Within optB88-vdW, Ga₅PAs₂Sb₂ [Imm2, no. 44] (remark: doubtful: the gap is so narrow that the bands may be crossed or inverted) is found to have a calculated smallest direct gap of 0.039 eV.

Within r2SCAN meta-GGA, HfMgN₂ [I4₁/amd, no. 141] (+1.2% [100] uniaxial strain) is found to have a calculated smallest direct gap of 1.211 eV.

Ti₂HfGeO₈ [Cmmm, no. 65] (constrained to the HfSn₂GeO₈ lattice) was studied in mBJ, where its calculated smallest direct gap equals 2.792 eV.

Within HSE06+D3, GaInSe₂ [P3m1, no. 156] ([112̄0]–[0001] shear strain: +1.5%) is found to have a calculated smallest direct gap of 1.351 eV, an energy relative to the unstrained cell of 0.106 meV/atom and a shear stress of 0.083 GPa.

As measured, unstrained CdSe (hexagonal, P63mc) has a band gap of 1.74 eV. hexagonal cadmium selenide (under biaxial strain of +2% in the (101̄0) plane) was studied in TPSS, where its calculated smallest direct gap equals 0.630 eV.

Within DFT-LDA, AlGa₃SbP₃ [Pm, no. 6] is found to have a calculated smallest direct gap of 0.257 eV.

AlB₄N₅ [I4̄m2, no. 119] (at a pressure of 2.5 GPa) was studied in TM, where its calculated smallest direct gap equals 3.670 eV.

BiGaO₄ [Cmmm, no. 65] was studied in HSE06 hybrid DFT, where its calculated smallest direct gap equals 0.771 eV.

Zn₄SSeTe₂ [R3m, no. 160] was studied in AM05, where its calculated smallest direct gap equals 0.442 eV.

Within DD-RSH-CAM, BiSrLi [P6₃/mmc, no. 194] is found to have a calculated smallest direct gap of 1.098 eV and a median energy of the optical transitions of 2.985 eV.

Within DFT-LDA, SnBr4 [P-43m] (on the lattice of SnCl4) is found to have a calculated smallest direct gap of 1.570 eV.

Within evGW@r2SCAN, Na₂CaSiSTe₃ [Cm, no. 8] is found to have a calculated smallest direct gap of 2.768 eV.